GaAlBAs3 (Pm)
functional: DFT-HSE06
atomic volume: 19.5 Å3/atom